* rhombohedral chromium disulfide [R3m], nanosheet, 4 ML: LAK (remark: doubtful) electron affinity χ 5.25 eV
* monoclinic Ag2 Al2 S1 Se3 [C2]: hybrid DFT (HSE06) Voigt–Reuss–Hill shear modulus 20.10 GPa, Young's modulus (Voigt–Reuss–Hill average) 54.08 GPa, energy of mixing ΔE$_{mix}$ (reference states: AgAlS$_{2}$ and AgAlSe$_{2}$, both in space group I-42d) 3.451 meV atom⁻¹, ν$_{H}$ 0.345, isotropic aggregate V$_{P}$ 4.255 km/s, v$_{t}$ (polycrystal) 2.070 km/s
* monoclinic Al2 Ga1 In1 O6 [C2/c], (001) slab, film thickness 7.8 Å: HSE12s+SOC VBM depth below vacuum 7.87 eV
* perovskite yttrium orthochromite, (001) slab, film thickness 5.2 Å: DFT (r2SCAN) (remark: not the ground state) VBM depth below vacuum 4.73 eV
* gadolinium titanate pyrochlore, $\mathrm{Ce_{Gd}}$, 1 of 8 replaced: DFT (PBEsol) (remark: doubtful) length of lattice vector a 10.14 Å, mean dopant–neighbour distance over the 2 closest atoms 2.220 Å, volume change per atom 0.511 %
* trigonal S1 Se1 Sn1 Zn1 [P3m1], nanosheet, 2 ML: GLLB-SC theoretical VBM–CBM gap 2.13 eV
* In4AlAs3Sb2 [R3m], (11-20) surface, 4.4 Å film: hybrid DFT (HSE06) VBM depth below vacuum 5.48 eV
* LiBaGaP2 [C2/m], (100) surface, 16.2 Å film: DFT (PBEsol) VBM depth below vacuum 3.30 eV
* orthorhombic Cu1 Pt5 [Cmmm]: WC DOS within ~0.2 eV of E$_{F}$ 1.050 states/eV per atom
* monoclinic Al3 C3 Hf4 Ti2 [C2/c]: TPSS DOS within ~0.4 eV of E$_{F}$ 0.372 states/eV per atom
* tetragonal Ag1 Cu7 [P4/mmm], (110) slab, film thickness 9.2 Å: PET-OMat-S (machine-learned potential) specific surface energy 1.36 J m⁻²
* Li3NbO4 [P2/c], Zn substituting for Li (site 2 of 3), 1 in 12: hybrid DFT (HSE06) length of lattice vector a 5.097 Å, lattice constant b 6.093 Å, c-axis lattice parameter 5.100 Å, mean dopant–neighbour distance over the 6 closest atoms 2.129 Å, volume change per atom 1.929 %
* tetragonal Co1 Ru3 Si4 Y2 [P-4m2], $\mathrm{Ir_{Co}}$, 1 of 4 replaced: vdW-DF2 DOS within ~0.4 eV of E$_{F}$ 0.477 states/eV per atom
* Sr3AgIn [Cmcm], (001) surface, 8.5 Å film: DFT (r2SCAN) specific surface energy 0.52 J m⁻²
* hexagonal Fe3 Ge2 La1 [P6$_{3}$/mmc], neutral $\mathrm{La_{Fe}}$ (7-fold site), supercell size: 36 atoms: HSE12 (remark: doubtful) net spin magnetic moment per cell 45.65 μB
* trigonal Co4 Ir1 Pt1 [P-3m1], (11-20) slab, film thickness 7.8 Å: hybrid DFT (HSE06) (remark: doubtful: it includes the strain energy of another functional's geometry) specific surface energy 2.03 J m⁻²
* orthorhombic Hf1 Pt1 Si2 [Pmn2$_{1}$]: PET-OMat-S (machine-learned potential) mean atomic volume 15.7 Å3/atom
* orthorhombic AgCNS, $\mathrm{Fe_{Ag}}$, 1 of 8 replaced: DFT (PBEsol) net spin magnetic moment per cell 3 μB, maximum atom-resolved spin moment 2.340 μB
* α-gallia: GW (G₀W₀@r²SCAN) theoretical widest gap in the density of states around E$_{F}$ 4.986 eV, theoretical electronic gap between occupied and empty levels 4.986 eV [lab value: band gap 5.1 eV (α, corundum)]
* GeS2 [Fdd2], Bi substituting for S (site 2 of 3), 1 in 24: HISS theoretical electronic gap between occupied and empty levels 1.661 eV, net spin magnetic moment per cell 1 μB, maximum atom-resolved spin moment 0.362 μB
* rhombohedral perovskite potassium niobium oxide, $\mathrm{Ge_{Nb}}$, 1 of 7 replaced: SOGGA (remark: doubtful) net spin magnetic moment per cell 0.001 μB, maximum atom-resolved spin moment 0.000 μB
* orthorhombic Pd2 V1 [Immm], (100) slab, film thickness 4.0 Å: DFT (PBEsol) DOS within ~0.2 eV of E$_{F}$ 1.231 states/eV per atom, degree of spin polarisation around E$_{F}$ -1.50 %, maximum atom-resolved spin moment 1.338 μB
* monoclinic As4 Ga1 In7 Sb4 [Pm], $\mathrm{P_{As}}$ (site 4 of 4), 1 of 8 replaced: hybrid DFT (HSE06) theoretical electronic gap between occupied and empty levels 0.016 eV
* CoNi2 [I41/amd], (001) surface, 5.2 Å film: BEEF-vdW (remark: doubtful: it includes the strain energy of another functional's geometry) specific surface energy 2.40 J m⁻²